Calculated properties

crystal  case  method  remark  energy difference ΔE relative to the bulk tetragonal rutile (P42/mnm) phase [meV per cation]
free-standing rutile (P42/mnm) TiO2(001) slab with 12 cation layers  clean surface  one-shot HSE06 on r2SCAN+rVV10 orbitals and geometries  not checked against measurements; these methods wrongly put other TiO2 phases below rutile  291.4